Calculated properties

Crystal; Case; Theory; Remark; Electron transfer into layer 2 from the underlying layer 1 [×10¹² cm⁻²]; Electron transfer into layer 3 from the underlying layer 2 [×10¹² cm⁻²]
a stack of MoSe2, WSe2 and WSe2 (bottom to top) in AbA CaC AbA stacking; sites lettered from the bottom, anions in capitals, strained to a common lattice; r²SCAN+rVV10; not checked against measurements; -2.60; 1.50